DFT results

## bare MgO(100), ligand transfer O* + SOF2 → O-SOF* + F*, which hands F to a top Mg atom (originally bonded to 5 O), 1.41 nm² cell
r²SCAN+rVV10 results
remark: not checked against measurements; its electronic state is in doubt; other bonds change too; the saddle may be that of another motion
Eb,rev: 0.95 eV

## Ge(100) 2×1 with both atoms of every dimer bearing one F, etch step (*Ge)2GeF2 + F(g) → (*Ge)GeF3 + *Ge• (F• breaking the Ge-Ge back bond; once the site has reacted with 1 F2), surface unit cell of 1.28 nm²
rev-vdW-DF2//r²SCAN+rVV10 results
remark: r2SCAN+rVV10 missed its lab check on barriers; a barrierless path may exist; any barrier to the etchant's arrival is left out; its electronic state is in doubt; no saddle was found; semilocal DFT tends to lower or remove radicals' barriers
forward activation energy, relative to the initial state (IS): 0.19 eV
overall activation barrier (maximum energy increase from any state to a subsequent one): 0.19 eV

## reaction PtCl2(CO)2* → PtCl2(CO)* + CO* on Si-terminated PtSi(011) (axes b < a < c) precovered with 5.7 Cl per nm², 1.58 nm² surface supercell
rev-vdW-DF2 results
remark: this method missed its lab check on clean surfaces' barriers; the saddle has no imaginary mode on a rigid slab; the surface itself rearranges; the layer rearranges into a higher form than its reference, and a lower one may exist
forward activation barrier from the adsorbed reactant: 1.19 eV
apparent activation barrier, referenced to the gas-phase reactant: 0.77 eV

## amorphous In-Ga-Zn oxide (In:Ga:Zn = 1:3:6), H atom (of a hydroxyl; nearest O at 0.971 and 2.50 Å; its O has Zn at 1.99 Å (which has 4 O), Zn at 2.01 Å (4 O), Zn at 2.04 Å (4 O)) at interstitial H (charge +1; as a hydroxyl; nearest metals Zn at 2.5 Å, Zn at 2.5 Å, Zn at 2.6 Å, Ga at 3.1 Å and In at 3.6 Å)
LAK on r²SCAN geometries results
remark: such values missed their lab check, which had only other elements; a learned potential made the glass; includes a lasting rearrangement of the glass
NQCC C_Q for ²H: 0.283 MHz
asymmetry parameter η of the electric field gradient tensor: 0.03

## AlAs (aluminum arsenide), O on the As site next to C on the As site, charge 0, Cs symmetry, local vibrational mode: the 2nd highest of 12 found about its light atoms
r2SCAN results
remark: further local modes may be missing
change in harmonic wavenumber when the defect's carbon-12 atom is replaced by carbon-13: -19.6 cm⁻¹

## solid Eu(C4H14NSi2)3(thf)2 (C4H14NSi2 has SMILES C[SiH](C)[N-][SiH](C)C), P21/c molecular crystal with 4 formula units in the primitive unit cell
PBE0-D4//rev-vdW-DF2 results
remark: the same calculation in rev-vdW-DF2 missed its lab check on differences between like compounds
magnitude of the static lattice energy (vibrations neglected): 146.7 kJ mol⁻¹
Δ_subH at 298 K (approximated by static Δ_subE − 2RT): 141.7 kJ mol⁻¹
van der Waals (D4) contribution to the static-lattice sublimation energy: 168.5 kJ mol⁻¹

## rutile GeO2 (P42/mnm), interstitial Mg, charge +2
r2SCAN results
Mg self-force constant along the softest principal axis: 8.1 eV/Å²
on-site IFC of Mg (intermediate axis): 18.9 eV/Å²
maximum principal value of the onsite force-constant tensor Φii of the magnesium atom: 40.7 eV/Å²

## vitreous Ta3N5, reaction Ta-N + NH3 → Ta-NH2 + H-N of one molecule with one Ta-N bond, product, typical 2.06 Å bond, attacked Ta [5 N], leaving N [4 Ta, 100°, 112° and 134° to the bond]
r²SCAN+rVV10 results
remark: a learned potential made the glass; other bonds change too; the attacked bond doesn't fully break
Bader charge on the attacked Ta atom: 2.60 e
Bader charge q(N) of the leaving atom: -1.53 e
partial charge (Bader) on the molecule's N: -1.48 e
AIM charge on the hydrogen atom being transferred: 0.38 e

## zinc-blende GeSi (F-43m, no. 216), Pd on the Si site
DD-RSH-CAM results
closest palladium–germanium distance, charge state +1: 2.44 Å
Pd dopant offset from the lattice site at q = +1: 0.00 Å

## amorphous In-Ga-O with In:Ga = 2:1, In atom (bonded to 6 O; 2.96 Å from the defect) at an O vacancy holding two H (charge 0; as two H on metals; the missing O was bonded to 1 In and 2 Ga; nearest metals Ga at 1.9 Å, Ga at 2.0 Å, In at 2.5 Å, In at 3.1 Å and In at 3.3 Å)
HSE06 on r²SCAN geometries results
remark: such values missed their lab check, which had only other elements; a learned potential made the glass
¹¹⁵In nuclear quadrupole coupling constant (C_Q): 197 MHz

## CdTe (cadmium telluride), P on the Te site next to Ag on the Cd site, charge +2, Cs symmetry, local vibrational mode: the highest of 4, mainly a stretch of Ag-P
HSE06 at r²SCAN's lattice results
remark: the structure may be metastable in r2SCAN
harmonic frequency calculated in the 64-atom host supercell with one k-point: 321 cm⁻¹

## tetragonal WSi2 (tungsten disilicide) (I4/mmm, no. 139), C11b-type, [111] tensile loading, transverse and shear stresses relaxed
PBEsol results
remark: the same calculation in r2SCAN missed its lab check; in r2SCAN an instability sets in before the peak
ideal tensile strength (first maximum of the true stress): 40.4 GPa

## second transition state in the aqueous cleavage of the Si-O bond of Si(CH2OH)(OH)2-OSiH3 (a cluster model of a low-k film or a silane's monolayer) by water (helped by H3PO4), 3 further explicit waters, etchant at 1 mol/L, associative path; at this point: Si-O breaks and H transfer
ωB97M-V/SMD//B3LYP-D4 results
WBI(Si–O_leaving): 0.41
IAO partial charge of the central Si: 1.75 e
q_IAO(leaving O): -0.93 e

## clean InSb(110), reaction Al(CH3)3(g) → Al(CH3)2* + CH3* (dissociative adsorption; Al(CH3)2 goes to the Sb atom and CH3 to the In atom) at two bonded surface atoms (bare In and bare Sb), 1.80 nm² cell
r²SCAN+rVV10 results
remark: not checked against measurements
ΔE_ads before reaction (negative if bound): -0.80 eV
reaction energy from separated reactants to product: -0.75 eV

## amorphous Ga-Zn oxide (Ga:Zn = 1:5), O atom (neighbours Zn at 1.96 Å (which has 4 O), Zn at 1.97 Å (4 O), Zn at 2.04 Å (4 O), Zn at 2.05 Å (4 O)), defect-free, quenched sample 6
LAK ΔSCF on r²SCAN geometries results
remark: not checked against measurements; a learned potential made the glass
ΔEB(O 1s) with respect to the pristine-film O average: 0.44 eV

## m-hafnia, Sn on the Hf site next to Al on the Hf site, charge 0, spin 1/2, about C1 symmetry, nucleus: Hf with 7 O at 2.03 to 2.28 Å, 2.28 Å from the atom with the most spin
HSE06 results
remark: a lower, rearranged state exists
integrated spin magnetization in the atom's Voronoi volume: -0.010 electrons
net p-electron spin within the atom's projector augmented-wave sphere: -0.001 electrons
d-orbital spin population in the atom's PAW sphere: -0.009 electrons

## short-circuited bottom SrRuO3(001) (SrO-terminated) / tetragonal P4mm PbTiO3(001) / top Pd(001) capacitor, 17 cation planes thick, ending in TiO2, cubic perovskite SrRuO3 and fcc Pd strained to fit the film, abrupt single-domain model
RPBE on r²SCAN+rVV10 geometries results
remark: not checked against measurements; sensitive to spin; a band edge is near the Fermi level in r2SCAN+rVV10, so carriers may spill into the film; carriers spilled into the film in r2SCAN+rVV10, so barriers and fields reflect a pinned band edge, not the interface
ΦBn(P↑) − ΦBn(P↓), averaged over both interfaces: 0.33 eV

## cubic Ni3Si (trinickel silicide) (Pm-3m, no. 221), Mn interstitial migration
r2SCAN results
Bader charge of Mn in the lowest-energy configuration: 0.76 e
magnetic moment of Mn in the lowest-energy state: 3.40 μB
defect-induced volume change upon relaxation, lowest-energy state: 22.3 Å^3
d_min(Mn-Ni) in the lowest-energy configuration: 2.49 Å
d_min(Mn-Si) in the lowest-energy configuration: 2.60 Å

## GaAs (gallium arsenide), Si on the As site next to O on the As site, charge -1, spin 1/2, about C1 symmetry, nucleus: As with 4 Ga at 2.44 to 2.47 Å, 2.47 Å from the atom with the most spin
HSE06 results
remark: this charge is never the stable one; the sign means little, as η is near 1
quadrupole coupling constant e²qQ/h of ⁷⁵As: -15.7 MHz
ηQ: 0.93

## dissociation of adsorbed SiF2I into adsorbed SiF2 and I on the Co/Si-terminated CoSi2(110) surface
optB88-vdW//rev-vdW-DF2 results
remark: not checked against measurements
ΔE of reaction with adsorbates at infinite separation: 0.10 eV

## ZnEt2 adsorbed on bare monoclinic WO3(001), coverage 0.92 per nm², intact
HSE06-D3//r²SCAN+rVV10 results
remark: not checked against measurements; the gap nearly closes, so it's sensitive to the cell and method; at best metastable, as a reacted form is lower in r2SCAN+rVV10
binding energy to the surface (negative if bound): -1.06 eV

## Rh(hfac)(CO)2 adsorbed on Rh(211) precovered with 10.1 H per nm², 1.78 nm² cell, hfac: hexafluoroacetylacetonate
rev-vdW-DF2 results
net QTAIM charge on the adsorbate: -1.08 e
adsorption-induced work function shift Δφ: 0.19 eV
highest adsorbate normal-mode frequency (harmonic approximation): 3074 cm⁻¹

## a shorted capacitor of polar (Pca21) Hf0.5Zr0.5O2 (001) between Ti-ended TiN(111) electrodes, 8 cation planes thick, ordered alloy, rock-salt TiN strained to fit the film, abrupt single-domain model, polarization counted from cubic fluorite, with Sc in place of all the outermost cations and 1/2 O removed for each outermost cation at its top interface, at the bottom electrode
RPBE on r²SCAN+rVV10 geometries results
remark: the same calculation in r2SCAN+rVV10 missed its lab check; electrons in the film probably pin an interface's barrier; includes any change in the interface's bonding
change in the interfacial barrier EC − EF on ferroelectric switching (P away from minus toward the electrode): 0.41 eV

## wurtzite GaN with Zn on 16.7% of the cation sites and Ge on 16.7% of the cation sites, stress-free, one quasi-random Ga32Zn8Ge8N48 cell, uniform polarization reversal through the layered hexagonal structure
r²SCAN+rVV10 results
mean anion travel with respect to the cation sublattice: 1.283 Å
effective charge per anion over the polarization reversal path: -2.97 e

## clean, distorted cubic TaN(100) surface, surface Ta atom (bonded to 5 N, and to N of the adsorbate; 0.3 Å below the adsorbate-free surface's top heavy atom; Ta-N 2.08 to 2.45 Å, Ta-adsorbate N 1.93 Å) beside reacted W(NtBu)2(NMe2)2 (split into C10H24N3W (on N and Ta) and C2H6N (on Ta)), adsorption density 0.65 nm⁻²
RPBE ΔSCF on r²SCAN+rVV10 geometries results
remark: its lab check passed, but had no case like this; the thin slab distorts; the surface is metastable, as it has a lower form; the slab is probably too thin, so it may be 0.4 eV off; other products may be lower
ΔEB(Ta 4f7/2) relative to the substrate line: 0.48 eV

## cation-codoped polar orthorhombic ZrO2 containing Si (3.12% of cation sites) and Ti (3.12% of cation sites), zero stress, single Zr30SiTiO64 SQS, lowest-energy unconstrained switching path found, 32 f.u. reversed
r2SCAN results
remark: not checked against measurements; the polar phase is strongly distorted
polarization reversal barrier: 0.5 meV per formula unit

## substitutional Ir impurity at a lattice site 4.6 Å beneath the (110) surface of Ta
rev-vdW-DF2 results
remark: this method missed its lab check on pure metals
substitution energy of Ir for Ta relative to bulk Ir and bulk Ta: -1.91 eV

## the reaction COH* → CO* + H* on Al-terminated D023-ZrAl3(110)
rev-vdW-DF2 results
remark: not checked against measurements
ΔE of reaction with adsorbates at infinite separation: -0.93 eV

## transition state for gas-phase oxidative addition of H2O to MoBr4 to give MoH(OH)Br4, S = 1 pathway
ωB97X-D3(BJ) results
unsigned imaginary frequency νi: 374 cm⁻¹
r(Br–O) for the extra bond linking the two reactants: 2.61 Å
Br-O MBO (additional reactant–reactant bond): 0.17
overall charge on the first reactant's atoms by Hirshfeld (stockholder) partitioning: -0.02 e
excess of spin-up over spin-down electrons on the first reactant's atoms: 1.29

## Fe (Im-3m), cleavage through a sheet of Si on Fe sites in the (100) plane, 3.22 Si per nm² or 1 per 4 primitive cells of the plane, neutral cell, cut between atomic planes 1.39 Å apart
r²SCAN+rVV10 on rescaled PBEsol geometries results
remark: not checked against measurements
relaxed W_sep (total for the two surfaces): 5.30 J m-2

## pristine (110) surface of rutile TiO2, ordered monolayer of the thiol C12H10S (R-SH → RS* + H*, R = biphenyl-4-yl, H* on a surface anion), 5.23 × 10¹⁴ molecules/cm², 2 per cell
rev-vdW-DF2 results
remark: this kind of calculation missed its lab check; sensitive to the slab's thickness; not every molecule is bonded to the surface; protons moved, so the layer isn't quite the equation's product
film thickness from the topmost atom of the uncoated substrate to the topmost atom of the monolayer, ignoring hydrogen: 10.5 Å

## reactant-side complex (gas-phase protolysis, Al(CH3)2Cl + CH3SH → Al(CH3S)(CH3)2 + HCl), spin singlet
ωB97X-D3(BJ) results
r_Al–Cl (bond cleaved in the reaction): 2.16 Å
Al–Cl Mayer BO (bond cleaved in the reaction): 1.02
r_H–S (bond cleaved in the reaction): 1.34 Å
H–S Mayer BO (bond cleaved in the reaction): 0.95
Al-S internuclear distance for the bond formed in going from reactants to products: 2.48 Å
Al–S Mayer BO (bond made in the reaction): 0.47